Calculated properties

[ωB97X-D3(BJ)] bimolecular gas-phase abstraction step NH2 + SiCl(CH3)3 → NH3 + SiCl(CH2)(CH3)2: Δ_rS(298 K, 1 bar) = 15.6 J/(mol K), zero-point vibrational energy contribution to the heat of reaction = 4.2 kJ mol⁻¹
[RPBE at r2SCAN's lattice] 4H-silicon carbide, Si_{C}-Sc_{Si} complex, 4H polytype, charge +3, Cs symmetry, local vibrational mode: the 2nd highest of 3, mostly of atoms other than the defect's Si, in a phonon gap (remark: its lab check passed, but had no case like this): harmonic vibrational frequency = 688 cm^-1
[LAK on r2SCAN geometries] amorphous Ga-Zn oxide (Ga:Zn = 2:1), Ga atom (bonded to 4 O; 3.33 Å from the defect) at an O vacancy holding two H (charge 0; as two H on metals; the missing O was bonded to 3 Ga; nearest metals Ga at 1.8 Å, Ga at 2.1 Å, Ga at 2.2 Å, Zn at 3.4 Å and Ga at 3.5 Å) (remark: such values missed their lab check; a learned potential made the glass): ⁷¹Ga quadrupole coupling C_Q (eQV_zz/h) = 17.5 MHz
[rev-vdW-DF2//r2SCAN+rVV10] clean Ge(001)-(2×1) surface, reaction NH3(g) → NH2* + H* (dissociative adsorption; NH2 goes to the Ge atom and H to the Sn atom) at the two atoms of one dimer (bare Ge and bare Sn), lateral cell area of 2.56 nm² (remark: not checked against measurements): adsorption energy before reaction (negative if bound) = -1.03 eV, reaction energy relative to the separated reactants = -0.26 eV
[binary-encounter-Bethe (BEB) theory on Hartree-Fock orbitals with an ωB97M-V threshold] gaseous V(NtBu)Cl3, name: (tert-butylimido)trichlorovanadium (remark: not checked against measurements; its ionization threshold is unsure): ⟨σ_ion v⟩ for Maxwellian electrons at kT_e = 2 eV = 3.3e-16 m³/s, ⟨σ_ion v⟩ for Maxwellian electrons at kT_e = 3 eV = 3.3e-15 m³/s, ⟨σ_ion v⟩ for Maxwellian electrons at kT_e = 5 eV = 2.5e-14 m³/s, ⟨σ_ion v⟩ for Maxwellian electrons at kT_e = 10 eV = 1.5e-13 m³/s
[r2SCAN on HSE06 geometries] wurtzite aluminum nitride in P6_3mc, hexagonal, Hf_{Al}-C_{N} complex, charge +1, spin 1/2, about C3v symmetry, nucleus: Hf with 3 N at 2.02 to 2.03 Å and 1 C at 2.09 Å, part of the defect, 2.09 Å from the atom with the most spin: Voronoi atomic spin population ρ = 0.128 electrons
[RPBE//rev-vdW-DF2] the reaction C2H2* → 2 CH* on Ir(100): E_a from the adsorbed reactant = 1.28 eV, transition-state energy relative to the gas-phase reactant = -1.67 eV
[LAK on r2SCAN+rVV10 geometries] WSe2 (2H polytype, P63/mmc) containing 3.2×10²⁰ P atoms per cm³ on 1% of its Se lattice sites, layered crystal in bulk form, neutral dopant superlattice, r2SCAN+rVV10 cell parameters of the undoped host, SOC excluded (remark: the same calculation in HSE06 missed its lab check): optical effective mass along c of the undoped host in the rigid-band approximation at the same hole concentration = 0.886 m₀, hole optical effective mass perpendicular to c from the rigid bands of the pristine host at equal carrier density = 0.801 m₀